Simulation summary

A Pb-for-In substitution (Pb_{In}) (next to 1 Ga, 2 S and 1 Se) in Ga2In2S3Se (Pm) (1 in 8) was studied in HSEsol, where its calculated widest DOS gap near the Fermi level EF equals 1.477 eV.

Neutral Zr on the Hf site (Zr_{Hf}) in HfZrS2Se2 (P-3m1) (24-atom cell) was studied in r²SCAN, where its calculated widest DOS gap near the Fermi level EF equals 0.397 eV and its calculated E_gap (HOMO-LUMO) equals 0.397 eV.

A-type Y2O3 (P-3m1) (under +1% of biaxial strain in the (0001) plane) was studied in GGA-PBE, where its calculated widest DOS gap near the Fermi level EF equals 4.091 eV and its calculated E_gap (HOMO-LUMO) equals 4.091 eV. In the lab, unstrained Y2O3 (cubic, Ia-3) shows a band gap of 5.6 eV.

A neutral Al vacancy (site 2 of 2) in Y2AlN3 (R3) (24-atom cell) was studied in GGA-PBEsol, where its calculated widest DOS gap near the Fermi level EF equals 2.700 eV and its calculated E_gap (HOMO-LUMO) equals 0.000 eV.

A neutral Li interstitial in HfGeO4 (Cmmm) (24-atom cell) was studied in r²SCAN, where its calculated widest DOS gap near the Fermi level EF equals 2.263 eV and its calculated E_gap (HOMO-LUMO) equals 0.000 eV.

Within HSE06@PBE, O substituting for C in C (I41/amd) (under -1% of biaxial strain in the (001) plane, 1 in 32) is found to have a calculated widest DOS gap near the Fermi level EF of 1.979 eV and a calculated E_gap (HOMO-LUMO) of 1.582 eV. When undoped C (phase not stated) is measured, the band gap is 5.5 eV (293 K, insulating carbon).

Sn2SeS3 (P-3m1) was studied in HSE06@PBE, where its calculated widest DOS gap near the Fermi level EF equals 1.837 eV and its calculated E_gap (HOMO-LUMO) equals 1.837 eV.

Within r²SCAN, As substituting for Se (site 3 of 4) in Zn4SSe3 (Cm) (8.33% As) is found to have a calculated widest DOS gap near the Fermi level EF of 1.833 eV and a calculated E_gap (HOMO-LUMO) of 0.000 eV.

Within GGA-PBEsol, substitutional Sb (Sb_{Si}) in diamond cubic Si (Fd-3m) (1.85% Sb) is found to have a calculated widest DOS gap near the Fermi level EF of 0.456 eV and a calculated E_gap (HOMO-LUMO) of 0.000 eV. As measured, Si (Fd-3m) has a band gap of 1.12 eV (298 K, undoped).

Within HSE06+D3(BJ)-ATM, neutral Lu on the Y site (Lu_{Y}) (site 1 of 2) in Lu2Y2La2O9 (P3m1) (45-atom cell) is found to have a calculated widest DOS gap near the Fermi level EF of 5.103 eV and a calculated E_gap (HOMO-LUMO) of 5.103 eV.

Within GGA-PBEsol, ScLiS2 (R-3m) is found to have a calculated widest DOS gap near the Fermi level EF of 1.405 eV and a calculated E_gap (HOMO-LUMO) of 1.405 eV.

Within GGA-PBEsol, a neutral vacancy on the Sc sublattice (V_{Sc}) (site 1 of 2) in AlIn3Sc2N6 (Pm) (24-atom cell) (remark: doubtful: the moment doesn't fit the electron count, so bands are partly filled on this k-mesh) is found to have a calculated widest DOS gap near the Fermi level EF of 1.569 eV and a calculated E_gap (HOMO-LUMO) of 0.000 eV.